Simulation summary

1. Li4YMgP3 (R3m): r2SCAN+rVV10 volumetric mass density 2.58 g cm⁻³, ΔE vs. competing phases 24 meV atom⁻¹, cohesive energy 3.64 eV/atom
2. Cs4MgCd2BeAu4Te8 (C222): r2SCANh calculated energy gap including spin-orbit interaction 2.59 eV, volumetric mass density 5.93 g cm⁻³, ΔE vs. competing phases 22 meV atom⁻¹
3. Dy3Er3Pb2B2 (Pmmm): DFT-r2SCAN volumetric mass density 9.51 g cm⁻³, ΔE vs. competing phases 46 meV atom⁻¹, electronic DOS g(EF) 0.25 per eV per atom
4. Sr2Ga2O5 (Ima2): DFT-r2SCAN incompressibility 133 GPa
5. InS (indium monosulfide) (P63mc): DFT-r2SCAN ε∞ 6.26
6. ordered ScZr0.5Ti0.5N2 (R-3m): linear response in r2SCAN electron-phonon mass enhancement parameter λ 0.51
7. Y9Sn4Se10 (Cmmm): DFT-r2SCAN heat of formation -1.76 eV/atom
8. Ga5As5H5I2BrCl2 (Pmn21): DFT-r2SCAN calculated Kane energy EP of the lowest direct interband transition 0.32 eV